Calculated properties

formula & space group & case & theory & remark & substitution energy E_sub [eV] \\
\hline
orthorhombic YLaO3 & No. 62 & As-on-O substitution (As(O)) (4-fold site), 1 in 24 & MACE-MPA-0 (machine-learned potential) & - & 6.6 \\
Ni3Sn-type InTi3 & - & W-on-Ti substitution (W(Ti)), 1 in 18 & r2SCAN & - & 0.6 \\
Mo3WTaN5 & No. 156 & Hf-on-W substitution (Hf(W)), 1 in 4 & PBEsol & - & -3.2 \\
BaSb3 & C2/m & Si substituting for Sb (3-fold site), 1 in 24 & HSE06 & - & 0.8 \\
Ir5ZnAl4 & P4/mmm & Ge substituting for Al (8-fold site), 1 in 16 & mBEEF & doubtful: it includes the strain energy of another functional's geometry & 2.5 \\
Sn2Pd3Mg2 & No. 160 & Ag-on-Pd substitution (Ag(Pd)) (site 2 of 3), 1 in 12 & HSE06 & doubtful: it includes the strain energy of another functional's geometry & 1.7 \\
YSi3 & No. 139 & Ru-on-Y substitution (Ru(Y)) (17-fold site), 1 in 8 & OFR2 & doubtful: it includes the strain energy of another functional's geometry & 2.5 \\
Al4C2SSe & I-4 & Sb substituting for Se, 1 in 8 & SevenNet-0 (machine-learned potential) & - & 2.4 \\
ordered AgGaSe1.5Te0.5 & No. 5 & Sb-on-Se substitution (Sb(Se)) (site 1 of 2), 1 in 12 & HSE06 & doubtful & 1.9 \\
ordered In0.5Al0.5Se & No. 9 & Bi-on-Se substitution (Bi(Se)) (site 2 of 2), 1 in 16 & TM & doubtful: it includes the strain energy of another functional's geometry & 2.3 \\
MnY2S4 & No. 36 & N-on-S substitution (N(S)) (site 4 of 4), 1 in 16 & r2SCAN+rVV10 & not the ground state; doubtful: it includes the strain energy of another functional's geometry & 2.4 \\
Pt6CuSb & Fm-3m & In substituting for Sb, 1 in 4 & GAM & doubtful: it includes the strain energy of another functional's geometry & -0.1 \\
ordered In0.875Ga0.125As & No. 3 & Sn-on-As substitution (Sn(As)) (site 4 of 4), 1 in 16 & r2SCAN & doubtful & 1.6 \\
Hf3Ge2 & No. 127 & Au-on-Hf substitution (Au(Hf)) (6-fold site), 1 in 18 & OFR2 & doubtful: it includes the strain energy of another functional's geometry & 2.5 \\
Al4Ag3AuSr2 & No. 21 & In-on-Al substitution (In(Al)) (site 2 of 3), 1 in 12 & optB88-vdW & doubtful: it includes the strain energy of another functional's geometry & 0.1 \\
tetragonal TiSrO3 & No. 140 & Ir-on-Ti substitution (Ir(Ti)), 1 in 8 & HSE06 & - & 8.0 \\